First-principles data

PBEsol+D3(BJ) gives CFN (Pmmn) a directionally averaged hole effective mass (harmonic mean) of 2.743 mₑ.
PET-OMat-S (machine-learned potential) predicts that Be2Hg2SeTe3 (P3m1) has a single-crystal elastic constant C44 of 19.98 GPa, a Voigt-Reuss-Hill Poisson ratio ν_VRH of 0.300, a vL (polycrystal) of 3.267 km/s, a transverse sound velocity vt of the polycrystalline aggregate of 1.745 km/s and an elastic Debye temperature θD of 191.2 K.
DFT-r2SCAN predicts that AgNb4 (I4/m) has a single-crystal elastic constant C33 of 227.7 GPa, a single-crystal elastic constant C44 of 50.24 GPa, a Voigt-Reuss-Hill Poisson ratio ν_VRH of 0.355, a vL (polycrystal) of 5.059 km/s, a transverse sound velocity vt of the polycrystalline aggregate of 2.399 km/s and an elastic Debye temperature θD of 306.2 K.
rVV10 predicts that C3H5Br5NNb (Pna2_1) has a V/N of 19 A^3/atom.
DFT-r2SCAN gives Ga4NAs2Sb (R3m) (with the lattice vectors of In4NAs2Sb) an avg. NN distance rNN of 2.433 angstrom and a first-shell ⟨d⟩ at the Ga site of 2.588 angstrom.
GW (G0W0@PBEsol) predicts that C26H8I2F14N2O4 (P-1) has a calculated minimum direct band gap of 3.386 eV.
PBEsol+SOC gives USbS (I4/mmm) a density of states within about 0.2 eV of the Fermi energy of 1.415 states/eV per atom, a maximum spin magnetic moment on a single atom of 1.911 μ_B and a maximum absolute local orbital moment of 2.356 μ_B.
MGGAC gives Tl2Ag2SeS (I-4m2) a calculated energy band gap of 0.9 eV.
DFT-r2SCAN gives Zr3Fe2Cu (Cmmm) a V/N of 16 A^3/atom.
DFT-HSE06 gives PbHgCu2Se2Te2 (C2) (uniaxial [001] strain of -1%) a density of states within about 0.2 eV of the Fermi energy of 0.080 states/eV per atom.
MS-PBEl gives Mg3V2O8 (Cmce) (remark: doubtful) a me* of 4.95 mₑ.
DFT-r2SCAN predicts that Pb4GeS4Se (R3m) has a V/N of 26 A^3/atom.